Calculated properties

Q: What does r2SCAN give for Ni8Si (I4/mmm, #139)?
A: The nearest-neighbour Ni–Ni distance is 2.42 angstrom and the closest Ni–Si contact distance is 2.44 angstrom.

Q: What does r2SCAN give for Rb2Cr2UO10 (P-1)?
A: The closest Cr–O contact distance is 1.58 angstrom, the closest U–O contact distance is 1.78 angstrom and the closest Rb–O contact distance is 2.77 angstrom.

Task: estimate the r2SCAN result for NbFe2Pt3 (P4/mmm, #123).
Answer: closest Fe–Pt contact distance 2.68 angstrom and nearest-neighbour Nb–Nb distance 2.77 angstrom

Task: estimate the r²SCAN+rVV10 result for RbSrBr2Cl (Cmcm, #63).
Answer: closest Sr–Cl contact distance 2.86 angstrom, closest Sr–Br contact distance 3.05 angstrom and closest Rb–Cl contact distance 3.27 angstrom